Calculated properties

When NbNiAl (I4mm) is calculated with r2SCAN, the E_form is -0.45 eV/atom. When Tl2Ca4O6(CO3) (Imm2, no. 44) is calculated with r2SCAN, the E_form is -2.22 eV/atom. We ran r²SCAN+rVV10 on Tl2TcBr2Cl4 (I4/mmm) and found that its E_form is -1.09 eV/atom. We ran r2SCAN on LiMgPdSn (F-43m, no. 216) and found that its E_form is -0.60 eV/atom. When CsRbGeSe2S (C2/m, no. 12) is calculated with r²SCAN+rVV10, the E_form is -1.08 eV/atom. We ran r2SCAN on Mg5HfAu6 (Immm, no. 71) and found that its E_form is -0.59 eV/atom. When SrLa2YRu (P4/mmm, no. 123) is calculated with r2SCAN, the E_form is -0.15 eV/atom. When SnGe3Se4 (Pmn2_1, no. 31) is calculated with r²SCAN+rVV10, the E_form is -0.17 eV/atom.